Simulation summary

amorphous In-Zn-O with In:Zn = 1:2, Zn atom (bonded to 5 O; 3.78 Å from the defect) at an O vacancy holding one H (charge +1; as H on metal; the missing O was bonded to 2 In and 2 Zn; nearest metals Zn at 2.0 Å, In at 2.1 Å, Zn at 2.1 Å, In at 2.5 Å and Zn at 2.9 Å); LAK on r²SCAN geometries (remark: such values missed their lab check; a learned potential made the glass); ⁶⁷Zn quadrupole coupling constant (C_Q): 18.6 MHz
amorphous In2O3, O atom (neighbours In at 2.08 Å (which has 5 O), In at 2.16 Å (5 O), In at 2.23 Å (5 O), In at 2.24 Å (4 O); 2.61 Å from the defect) at an O vacancy (charge 0; the missing O was bonded to 4 In; nearest metals In at 1.7 Å, In at 2.0 Å, In at 2.3 Å, In at 2.7 Å and In at 3.4 Å); r²SCAN with a full core hole (remark: such values missed their lab check; a learned potential made the glass); ΔE_onset (O K-edge XAS, relative to the same atom without the defect): -0.13 eV; change in oxygen K-edge X-ray absorption centroid energy from that of the same atom without the defect: 0.17 eV
a-InGaZnO4 terminated by OH at an areal density of 6.9 nm⁻², band of the umbrella of CH3 bonded to C (mixed with the wag of CH2 bonded to C and N; 2 modes per cell) at the reacting site before the step O-H* + O-SiH2(NEt2)* → (O)2SiH2* + HNEt2 (earlier: SiH2(NEt2)2 binds at O-H and loses NEt2 as HNEt2), 1.2 nm² cell; DFT (PBEsol) (remark: not checked against measurements; one small patch, and a learned potential made the glass); IR intensity per cell with the field normal to the surface: 1.3 km/mol
hexagonal La2O3 (space group P-3m1), N on O's site next to N on O's site, charge +3, spin 1/2, on the O site with 4 La at a mean 2.39 Å and the O site with 4 La at a mean 2.39 Å, about Ci symmetry, nucleus: La with 6 O at 2.35 to 3.04 Å and 2 N at 2.58 to 2.61 Å, 2.58 Å from the atom with the most spin, mean of 2 alike; HSE06 hybrid DFT; ∫(ρ↑ − ρ↓) dV over the atom's Voronoi cell: 0.035 electrons; PAW-sphere p spin population of the atom: 0.002 electrons; d-projected spin magnetization within the atom's PAW sphere: 0.014 electrons; atomic f spin population ρf (PAW sphere): 0.011 electrons
phosphosilicate glass with one P to eight Si (modelled as Si32P4O74), reaction Si-O + H2S → Si-SH + H-O of one molecule with one Si-O bond, at one 1.61 Å bond picked as typical, with the attacked Si bonded to 4 O, and the leaving O to 2 Si at an angle of 158° to the bond; rev-vdW-DF2 on r²SCAN+rVV10 geometries (remark: the same calculation in r2SCAN+rVV10 missed its lab check on reaction energies; the glass is a bond-switching model); E(product) − E(empty glass) − E(free molecule): 0.96 eV
S on O's site near the interface of amorphous Al2O3 on monolayer MoS2, 6.6 Å into the amorphous Al2O3 from interface 1, at a site bonded to 3 Al; HSE06+D3(BJ) (remark: one site in one model; one charge is only metastable; this method missed its lab check; includes rebonding); vertical +1→0 CTL above the VBM of 1L MoS2: 1.58 eV; E_relax after vertical transition (+1 → 0): 1.65 eV; configuration coordinate displacement ΔQ for the +1/0 transition: 9.9 amu^½ Å
reaction TiCpCl3* + H* → TiCpCl2* + HCl* on Si-terminated TiSi(210) (axes b < c < a); harmonic transition-state theory on r²SCAN+rVV10//rev-vdW-DF2 (remark: the same calculation in rev-vdW-DF2 missed its lab check on barriers; only an estimate, as no saddle converged); log₁₀(k1/s⁻¹), forward step, per site with θ = 1 for each adsorbed reactant, T = 200 °C: -3.7; log₁₀(k1/s⁻¹), forward step, per site with θ = 1 for each adsorbed reactant, T = 300 °C: -0.5; log₁₀(k1/s⁻¹), forward step, per site with θ = 1 for each adsorbed reactant, T = 400 °C: 1.7; log10 of the reverse rate constant in s⁻¹ at 300 °C, per site at unit coverages: 5.1
pristine p(2×2)-reconstructed Ge(100) with buckled dimers, surface Ge atom (bonded to 3 Ge, and to Se of the adsorbate; 0.4 Å below the adsorbate-free surface's top heavy atom) beside reacted H2Se (split into HSe (on Ge) and H (on Ge)), coverage 0.78 per nm²; HSE06 ΔSCF on r²SCAN+rVV10 geometries (remark: its lab check passed, but had no case like this; a 3p hole stands in for the 3d one; other products may be lower); Ge 3d5/2 binding energy (referenced to the vacuum level of the adsorbate-free surface, calibrated to one measured line): 33.79 eV; Ge 3d5/2 BE shift from the substrate signal: -0.03 eV
Si2N2O (disilicon dinitride oxide) (space group Cmc2_1), F–P defect pair (FO–PSi), charge 0, C1 symmetry, atom: the defect's F, with 1 Si as neighbours; RPBE at r²SCAN's lattice; Einstein frequency along the stiffest axis (all other atoms fixed): 697 cm⁻¹
amorphous oxide with a metal composition of In:Ga:Zn = 1:4:1, O atom (bonded to 3 Ga; 3.94 Å from the defect) at interstitial H (charge +1; as a hydroxyl; nearest metals Ga at 2.5 Å, Ga at 2.6 Å, Ga at 2.6 Å, Ga at 3.1 Å and Ga at 3.2 Å); HSE06 on r²SCAN geometries (remark: such values missed their lab check; a learned potential made the glass); NQCC C_Q for ¹⁷O: 4.81 MHz
Ir(100) with adsorbed cyclo-CCCH2CH2CCCH2CH2; optB88-vdW//rev-vdW-DF2 (remark: the same calculation in rev-vdW-DF2 missed its lab check); formation energy with CH4(g) and H2(g) as reference states: 6.07 eV
aqueous cleavage of the Si-C bond of SiF3-C≡CH (a cluster model of a low-k film, as made or after a plasma) by water, 3 further explicit waters, in pure water, associative path; r²SCAN-D4/SMD//B3LYP-D4 (remark: this method missed its lab check; no saddle was found, so a constrained structure stands in for it; in ωB97M-V/SMD it lies below a neighboring minimum, so is no barrier from that side); Gibbs energy of activation Δ‡G for TS1 measured from the isolated reactants (formation of the Si-O bond, 25 °C): 16.1 kJ/mol